Computed values

* InGa5P6 (Cm), (010) surface, 5.8 Å film: DFT (r2SCAN) (remark: doubtful: it includes the strain energy of another functional's geometry) surface energy 0.92 J/m2
* cubic In4CN3 (Pm-3m): DFT (LDA) density of states within about 0.4 eV of the Fermi level 0.314 states/eV per atom
* half-Heusler IrMnSb, neutral interstitial Sb (Sb_i), 24-site supercell, all Δμ = 0 relative to the elemental phases: DFT (PBEsol) formation energy 1.14 eV
* tetragonal germanium disulphide (GeS2) (P4_2/nmc), atomically thin sheet, 2-layer: r2SCAN+D3(BJ) computed smallest direct gap 1.989 eV
* orthorhombic diantimony tritelluride (Sb2Te3) (Pnma), atomically thin sheet, 2-layer: DFT (LDA) computed smallest direct gap 0.625 eV
* metallic silver (Ag), substitutional Fe impurity (Fe_Ag), 1-in-27 replacement: DFT (PBE) (remark: doubtful) density of states within about 0.4 eV of the Fermi level 0.390 states/eV per atom
* D03 Fe3Co (Fm-3m): DFT (PBEsol) density of states within about 0.4 eV of the Fermi level 0.736 states/eV per atom, spin polarisation near the Fermi level -1.11 %, largest spin moment on one atom 2.534 μB, energy of mixing from Fe and Co in the Im-3m structure -44.11 meV/atom
* rhombohedral ordered Sn0.4Si0.1Ge0.5 (R3m): rev-vdW-DF2 formation energy 0.11 eV/atom